{"formula": "Mo1 Nb1 Ta1 W1", "sg": "F-43m", "case": "uniaxial strain ∥ [001]: +2.25%", "xc": "SevenNet-l3i5 (machine-learned potential)", "average volume per atom [Å3/atom]": 17.1}
{"formula": "Ti1 Zn7", "sg": "Fm-3m", "xc": "SevenNet-0 (machine-learned potential)", "average volume per atom [Å3/atom]": 15.4}
{"formula": "NiCdC6N6", "sg": "Fm-3m", "xc": "PBEsol", "average volume per atom [Å3/atom]": 21.6}
{"formula": "Se1 Sn2", "sg": "P6_3/mmc", "xc": "optB88-vdW", "E_form [eV atom⁻¹]": -0.09}
{"formula": "Cu9 Mn2 Sb1", "sg": "P4/mmm", "case": "at a pressure of 1.5 GPa", "xc": "PBEsol+SOC", "electronic density of states near the Fermi level (within about 0.4 eV) [states/eV per atom]": 0.537, "largest on-site spin moment [μB]": 3.628, "maximum on-site orbital magnetic moment (absolute value) [μB]": 0.012}
{"formula": "Ba2 Hf1 O1 S3", "sg": "Immm", "case": "(001)-plane biaxial strain: +1%", "xc": "SCAN0", "computed smallest valence-to-conduction band gap at the same k-point [eV]": 3.549}
{"formula": "Ag1 Cu6 Pt1", "sg": "P4/mmm", "xc": "PBEsol", "remark": "doubtful", "electronic density of states near the Fermi level (within about 0.2 eV) [states/eV per atom]": 0.290}
{"formula": "Cr1 Pt5", "sg": "P4/mmm", "case": "(001)-plane biaxial strain: +1%", "xc": "PBEsol", "average volume per atom [Å3/atom]": 14.5}
{"formula": "silicon carbide (SiC)", "sg": "P-4m2", "case": "(001)-plane biaxial strain: -0.5%", "xc": "BLYP", "electronic density of states near the Fermi level (within about 0.2 eV) [states/eV per atom]": 0.259}
{"formula": "Pt1 Se3 Sn1", "sg": "C2/m", "case": "at the lattice parameters of PdSnSe3", "xc": "HSE06", "computed band gap [eV]": 1.58}
{"formula": "Cu3 Fr1 K2 Sb2", "sg": "R-3m", "xc": "PBEsol", "E_form [eV atom⁻¹]": -0.17}
{"formula": "Pt2Co3", "sg": "P-3m1", "xc": "SevenNet-0 (machine-learned potential)", "C11 [GPa]": -297.0, "C12 [GPa]": 650.3, "C13 [GPa]": 74.99, "C33 [GPa]": 303.5, "C44 [GPa]": -257.3}